We ran PET-MAD-S 1.6 (machine-learned potential) on an antimony atom occupying a lead lattice site (site 2 of 7) in Pb₇SnSe₃Te₅ (space group P1) (sublattice concentration 1/14) and found that its ΔE_sub is 1.38 eV.
When a scandium atom occupying a strontium lattice site (7-fold site) in Sr₄HgPb₂ (space group R3̄m) (sublattice concentration 1/16) is calculated with HSE06 hybrid DFT, the ΔE_sub is 1.02 eV.
When a bismuth atom occupying a magnesium lattice site (11-fold site) in Mg₉Si₅ (space group P6₃/m) (sublattice concentration 1/18) is calculated with GGA-PBEsol, the ΔE_sub is 1.15 eV.
When a platinum atom occupying a germanium lattice site in orthorhombic copper germanium selenide (sublattice concentration 1/5) is calculated with optB88-vdW (remark: doubtful: it includes the strain energy of another functional's geometry), the ΔE_sub is 0.81 eV.
When Mg substituting for Ta in TaS2 (space group R-3m) (1 in 8) is calculated with HSE06 hybrid DFT (remark: doubtful: it includes the strain energy of another functional's geometry), the ΔE_sub is 0.49 eV.
We ran r2SCAN meta-GGA on an iridium atom occupying a rhodium lattice site in TaNbMoRh (space group F4̄3m) (sublattice concentration 1/8) and found that its ΔE_sub is -0.41 eV.
When an indium atom occupying a tin lattice site in SnGe₆Se₃Te₄ (space group Cm) (sublattice concentration 1/4) is calculated with HSE06 hybrid DFT (remark: doubtful: it includes the strain energy of another functional's geometry), the ΔE_sub is 0.07 eV.
We ran r2SCAN+D3(BJ)-ATM on Cd substituting for Ge in Ge2N2O (space group Cm) (1 in 12) (remark: doubtful: it includes the strain energy of another functional's geometry) and found that its ΔE_sub is 5.64 eV.
When a manganese atom occupying a nickel lattice site in FeNi₂S₄ (space group I4₁/amd) (sublattice concentration 1/8) is calculated with GGA-PBEsol, the ΔE_sub is -0.19 eV.
When a gold atom occupying a zinc lattice site in ordered Hg₀.₇₅Zn₀.₂₅S₀.₅Se₀.₅ (space group Cmm2) (sublattice concentration 1/4) is calculated with r2SCAN+D3(BJ)-ATM+SOC (remark: doubtful: it includes the strain energy of another functional's geometry), the ΔE_sub is 2.40 eV.
When Hf substituting for Ba in BaLaTi2O6 (space group P4/mmm) (1 in 4) is calculated with r2SCAN meta-GGA, the ΔE_sub is 5.10 eV.
When a selenium atom occupying an oxygen lattice site (site 2 of 2) in NaZnSO₄F (space group C2/c) (sublattice concentration 1/16) is calculated with SCAN (remark: doubtful: it includes the strain energy of another functional's geometry), the ΔE_sub is 3.94 eV.
When a bismuth atom occupying a tellurium lattice site (site 3 of 3) in In₄Ga₂Te₃Se₃ (space group P3m1) (sublattice concentration 1/9) is calculated with MACE-MPA-0+D3(BJ) (machine-learned potential), the ΔE_sub is 0.98 eV.
When a carbon atom occupying a nitrogen lattice site in FeRhCo₂N (space group P2/m) (sublattice concentration 1/6) is calculated with HSE06 hybrid DFT (remark: doubtful: it includes the strain energy of another functional's geometry), the ΔE_sub is 0.96 eV.
When a beryllium atom occupying an antimony lattice site (site 1 of 3) in hexagonal Sb₂Te (sublattice concentration 1/24) is calculated with HSE06+D3(BJ), the ΔE_sub is 1.25 eV.
When a palladium atom occupying a nickel lattice site in Co₂NiB (space group C2) (sublattice concentration 1/8) is calculated with GGA-PBEsol, the ΔE_sub is 0.83 eV.